Simulation summary

- amorphous InGaZnO4 of low density (4.75 g/cm³), O atom (bonded to 2 Ga and 1 Zn; 3.29 Å from the defect) at an O vacancy holding two H (charge +2; as one H on metal and a hydroxyl; the missing O was bonded to 1 Ga and 2 Zn; nearest metals Ga at 1.8 Å, Zn at 2.5 Å, Zn at 2.8 Å, In at 3.1 Å and Ga at 3.7 Å): DFT (r2SCAN) (remark: such values missed their lab check; a learned potential made the glass) ¹⁷O NMR quadrupolar coupling parameter C_Q 4.12 MHz, η (EFG) 0.69
- amorphous In-Ga-Zn-O (In:Ga:Zn = 4:2:3), O atom (bonded to 2 In and 2 Zn at 2.05 to 2.10 Å), defect-free, quenched sample 3: r2SCAN with semicore states (remark: such values missed their lab check; a learned potential made the glass) ¹⁷O NMR quadrupolar coupling parameter C_Q 2.96 MHz